Computed values

When a Co atom occupying an Al lattice site (Co_Al) in AlN (aluminum nitride) (charge 0, spin 2, about Cs symmetry, nucleus: Al with 4 N at 1.88 to 1.90 Å, 3.13 Å from the atom with the most spin, mean of 2 alike) is calculated with PBEsol on HSE06 geometries (remark: not a gapped ground state in this method; the isotropic part lacks core polarization), the a_iso(²⁷Al) is 2.61 MHz and the b(²⁷Al) = (A_∥ − A_iso)/2 is 0.72 MHz.